[r²SCAN with HSE06 band edges] orthorhombic BeO4Zn3 (space group Pmn2_1): n type limit below conduction band = -0.89 eV
[r2SCAN] (0001) trigonal ErO8P2Rb3 surface (space group P-3m1), terminated by a half-occupied layer of Rb over O: surface energy = 0.34 J/m2
[r2SCAN] diamond cubic Si (space group Fd-3m), In on Si's site next to interstitial Na: binding energy (positive if they attract) (In_Si(-1) + Na_i(+1) → In_Si–Na_i(0)) = 0.66 eV
[r²SCAN+rVV10 with HSE06 band edges] wurtzite aluminum antimonide, C_Sb, in the growth that favours it most: formation energy with Fermi level at valence band top (charge 0) = 2.16 eV, formation energy with Fermi level at valence band top (charge -1) = 2.21 eV